Q: What does SCAN+rVV10 give for TeO2 in Aea2?
A: The density of states N(E) averaged over approximately EF ± 0.2 eV is 0.040 states/eV per atom.

Q: What does PET-OMat-S (machine-learned potential) give for potassium lanthanum sulfide in R-3m, no. 166 (+3% uniaxial strain parallel to [1-100])?
A: The ΔE vs. the undeformed cell is 5.228 meV/atom and the uniaxial stress (tension positive) is 1.926 GPa.

Q: What does LDA give for MgCdZn2Se2S2 in C2 (-1.5% biaxial strain in the (001) plane)?
A: The ΔE vs. the undeformed cell is 2.691 meV/atom and the avg. in-plane stress (+ = tension) is -1.265 GPa.

Q: What does r2SCAN+D3(BJ) give for PbHgBr2I2 in C2/m, no. 12 (remark: without LO-TO splitting)?
A: The highest optical phonon frequency at Γ is 126 cm-1.

Task: estimate the WC result for RuCu in P4/mmm (on the lattice of RuIr).
Answer: calculated VBM–CBM gap 0.00 eV

Q: What does r2SCAN give for SnGe6C in P3m1, no. 156 (+1.5% uniaxial strain parallel to [0001])?
A: The volume is 21.7 Å³/atom.

Q: What does PBEsol give for Al4PAs3 in P3m1, no. 156 (keeping the Ga4PAs3 lattice)?
A: The calculated lowest direct band-gap energy E_dir is 1.798 eV.

Q: What does PET-OMAD-S (machine-learned potential) give for CsLiTeBr5Cl in P1, no. 1?
A: The bulk modulus B0 is 11 GPa.

Q: What does HSE06 give for Sc3AlN4 in Pm-3m, no. 221 (-2.25% uniaxial strain parallel to [001])?
A: The calculated density is 4.267 g/cm3, the mean nearest-neighbour distance is 2.156 Å, the minimum distance from Al to its nearest neighbors is 2.156 Å, the longest Al–X distance (X = first-shell neighbor) is 2.217 Å and the average lateral strain is 0.552 %.

Task: estimate the r2SCAN result for Co4NiAu in P4/mmm, no. 123.
Answer: bulk modulus B0 188 GPa

Q: What does HSE03 give for InAl2P3 in P3m1, no. 156?
A: The calculated VBM–CBM gap is 1.77 eV.

Q: What does HSEsol give for carborundum in P3m1, no. 156 (biaxial ε∥ = +1.5%, (11-20) plane)?
A: The calculated VBM–CBM gap is 2.42 eV.
In experiments on unstrained SiC (4H, P63mc), the band gap is 3.23 eV (300 K).

Q: What does r2SCAN+rVV10 give for Zr3S2Se4 in P-3m1, no. 164 (biaxial ε∥ = -1%, (0001) plane)?
A: The ΔE vs. the undeformed cell is 2.345 meV/atom and the avg. in-plane stress (+ = tension) is -1.547 GPa.

Task: estimate the SevenNet-0 (machine-learned potential) result for LaMnSi2 in Cmcm, no. 63.
Answer: formation enthalpy -0.62 eV per atom

Q: What does PBEsol give for In5NP3As in Imm2, no. 44?
A: The minimum optical phonon frequency ω_min at the Γ point (imaginary modes negative) is 43.45 cm-1, the directionally averaged lattice thermal conductivity κL at room temperature is 15.07 W/(m·K) and the directionally averaged lattice thermal conductivity at room temperature without isotope scattering is 15.10 W/(m·K).

Q: What does HSE06 give for ZnZrRuRh in F-43m, no. 216 (remark: without LO-TO splitting)?
A: The highest optical phonon frequency at Γ is 196 cm-1.

Task: estimate the mBEEF result for AgInSe2O8 in C2/m.
Answer: formation enthalpy -0.98 eV per atom

Q: What does SevenNet-0 (machine-learned potential) give for HfSc3Ni2 in Fmm2?
A: The formation enthalpy is -0.35 eV per atom.

Task: estimate the r2SCAN result for TiPtHg in P4/nmm, no. 129.
Answer: density of states N(E) averaged over approximately EF ± 0.2 eV 0.776 states/eV per atom

Task: estimate the PBE0 result for Cs2CuAuBr6 in I4/mmm, no. 139.
Answer: calculated lowest direct band-gap energy E_dir 2.026 eV

Task: estimate the PET-MAD-S 1.6 (machine-learned potential) result for Ga4NPAs2 in P-42m.
Answer: formation enthalpy -0.31 eV per atom

Q: What does WC give for Zr3NiO in Cmcm, no. 63 (biaxial ε∥ = +1.5%, (010) plane)?
A: The density of states N(E) averaged over approximately EF ± 0.2 eV is 0.700 states/eV per atom.

Q: What does PET-OMAD-S (machine-learned potential) give for CsNa2I3 in P-3m1?
A: The formation enthalpy is -1.45 eV per atom.

Task: estimate the HSE12 result for Pt2Si in I4/mmm (-2.4% biaxial strain in the (100) plane).
Answer: calculated VBM–CBM gap 0.00 eV

Task: estimate the PBEsol result for LiCu2Ge in Fm-3m, no. 225.
Answer: bulk modulus B0 104 GPa

Task: estimate the r2SCAN result for BaIrGe in P4/nmm, no. 129 (biaxial ε∥ = -1.5%, (001) plane).
Answer: volume 29.0 Å³/atom

Task: estimate the MACE-MPA-0 (machine-learned potential) result for YGa3Al2 in P-3m1, no. 164.
Answer: bulk modulus B0 73 GPa

Task: estimate the optB88-vdW result for NaPd2H in Fd-3m, no. 227.
Answer: Voigt–Reuss–Hill shear modulus 14.01 GPa, VRH Young's modulus 39.37 GPa, C11 82.61 GPa, C12 62.52 GPa, C44 17.50 GPa and ν_VRH 0.405

Q: What does LDA give for Mg2La4TlGaN2 in I4/mmm, no. 139 (remark: doubtful: it includes the strain energy of another functional's geometry)?
A: The formation enthalpy is -0.81 eV per atom.

Task: estimate the r2SCAN result for LaLuV2O8 in I-4m2, no. 119.
Answer: volume 14.0 Å³/atom

Q: What does PBEsol give for Hf2ZrGeO8 in I-42m (remark: without LO-TO splitting)?
A: The highest optical phonon frequency at Γ is 739 cm-1.

Q: What does HSE06 give for B1 gallium(III) nitride (-1% uniaxial strain parallel to [001])?
A: The calculated VBM–CBM gap is 1.80 eV.
When unstrained GaN (P63mc) is measured, the band gap is 3.39 eV (300 K).